Calculated properties

HSE06 hybrid DFT predicts that CaAlLaAg (space group P4mm) (remark: without LO-TO splitting) has a highest optical phonon frequency at Γ of 209 cm⁻¹. r2SCAN meta-GGA gives Hg2SSe (space group I41/amd, #141) (external pressure of 2 GPa) (remark: without LO-TO splitting) a highest optical phonon frequency at Γ of 232 cm⁻¹. GGA-PBEsol predicts that MoRuNi2 (space group Pmm2, #25) (remark: without LO-TO splitting) has a highest optical phonon frequency at Γ of 271 cm⁻¹. MACE-MPA-0 (machine-learned potential) predicts that VCo3Ga4 (space group P4/mmm) (remark: without LO-TO splitting) has a highest optical phonon frequency at Γ of 233 cm⁻¹. GGA-PBEsol gives ZrV5W2 (space group I4/mmm) (remark: without LO-TO splitting) a highest optical phonon frequency at Γ of 280 cm⁻¹. r2SCAN meta-GGA predicts that KNaZn3O4 (space group Cm) (remark: without LO-TO splitting) has a highest optical phonon frequency at Γ of 647 cm⁻¹. GGA-PBEsol gives TiVCr4 (space group F-43m, #216) (with the lattice vectors of TiTaCr4) (remark: without LO-TO splitting) a highest optical phonon frequency at Γ of 415 cm⁻¹. PET-MAD-S 1.6 (machine-learned potential) gives BaMg4Sn2Si (space group P4/mmm, #123) (with the lattice vectors of BaMg4Ge2Si) (remark: without LO-TO splitting) a highest optical phonon frequency at Γ of 340 cm⁻¹. r2SCAN meta-GGA gives CdHfO3 (cadmium hafnate) (space group R-3, #148) ((10-10) biaxial strain, ε = +2.4%) (remark: without LO-TO splitting) a highest optical phonon frequency at Γ of 641 cm⁻¹. r2SCAN meta-GGA predicts that Ga4In2As5Sb (space group P3m1, #156) (remark: without LO-TO splitting) has a highest optical phonon frequency at Γ of 262 cm⁻¹. GGA-PBEsol predicts that Ga4NP2Sb (space group R3m, #160) (remark: without LO-TO splitting) has a highest optical phonon frequency at Γ of 603 cm⁻¹. GGA-PBEsol predicts that TiVN (space group P4/mmm, #123) (remark: without LO-TO splitting) has a highest optical phonon frequency at Γ of 661 cm⁻¹. MACE-MPA-0 (machine-learned potential) gives ZnIr2Ga (space group Fm-3m, #225) (remark: without LO-TO splitting) a highest optical phonon frequency at Γ of 199 cm⁻¹. MACE-MPA-0 (machine-learned potential) gives RuRh2Ag (space group P3m1, #156) (with the lattice vectors of RuCo2Ag) (remark: without LO-TO splitting) a highest optical phonon frequency at Γ of 276 cm⁻¹. r2SCAN meta-GGA gives Pb4MgS5 (space group R-3m, #166) (remark: without LO-TO splitting) a highest optical phonon frequency at Γ of 285 cm⁻¹. HSE06 hybrid DFT gives FrCsPb2F6 (space group Fm-3m) (-2.4% biaxial strain in the (111) plane) (remark: without LO-TO splitting) a highest optical phonon frequency at Γ of 425 cm⁻¹. PET-MAD-S 1.6+D3(BJ) (machine-learned potential) predicts that MgLaCuP2 (space group P3m1) (remark: without LO-TO splitting) has a highest optical phonon frequency at Γ of 370 cm⁻¹. r2SCAN meta-GGA gives NaLiCuPS4 (space group I-4, #82) (remark: without LO-TO splitting) a highest optical phonon frequency at Γ of 523 cm⁻¹. HSEsol predicts that RhCu5 (space group P4/mmm, #123) (remark: without LO-TO splitting) has a highest optical phonon frequency at Γ of 256 cm⁻¹. GGA-PBEsol predicts that CGeSi3 (space group R3m, #160) (remark: without LO-TO splitting) has a highest optical phonon frequency at Γ of 727 cm⁻¹. GGA-PBEsol predicts that LiZnAs (space group P63mc) (remark: without LO-TO splitting) has a highest optical phonon frequency at Γ of 314 cm⁻¹. HSE06 hybrid DFT predicts that La2NiP2 (space group I4/mmm, #139) ((100) biaxial strain, ε = +1.5%) (remark: without LO-TO splitting) has a highest optical phonon frequency at Γ of 376 cm⁻¹. r2SCAN meta-GGA gives ZnMoN2 (space group P63mc, #186) ((10-10) biaxial strain, ε = +2%) (remark: without LO-TO splitting) a highest optical phonon frequency at Γ of 814 cm⁻¹. GGA-PBEsol predicts that TiRhCu (space group C2/c, #15) ((010) biaxial strain, ε = +4.5%) (remark: without LO-TO splitting) has a highest optical phonon frequency at Γ of 268 cm⁻¹. vdW-DF-cx predicts that CaCu2InS4 (space group I-42m, #121) (remark: without LO-TO splitting) has a highest optical phonon frequency at Γ of 334 cm⁻¹. HSE06 hybrid DFT gives YAsTe (space group P4/nmm) (at 3 GPa) (remark: without LO-TO splitting) a highest optical phonon frequency at Γ of 198 cm⁻¹. GGA-PBEsol predicts that Sr2LaBiO6 (space group R-3, #148) (with the lattice vectors of Ca2LaBiO6) (remark: without LO-TO splitting) has a highest optical phonon frequency at Γ of 669 cm⁻¹. GGA-PBEsol gives CsPbBr3 (cesium lead bromide) (space group R-3c, #167) ((0001) biaxial strain, ε = +1.5%) (remark: without LO-TO splitting) a highest optical phonon frequency at Γ of 153 cm⁻¹. r2SCAN meta-GGA predicts that TiMo3 (space group Immm, #71) (remark: without LO-TO splitting) has a highest optical phonon frequency at Γ of 302 cm⁻¹. HSE06 hybrid DFT gives Ca5OSe4 (space group I-4m2, #119) (remark: without LO-TO splitting) a highest optical phonon frequency at Γ of 331 cm⁻¹. PET-OMAD-S (machine-learned potential) predicts that RbLuSe2 (space group R-3m, #166) (remark: without LO-TO splitting) has a highest optical phonon frequency at Γ of 166 cm⁻¹. r2SCAN+D3(BJ) gives Cs2AgAlCl6 (space group Fm-3m, #225) (remark: without LO-TO splitting) a highest optical phonon frequency at Γ of 316 cm⁻¹.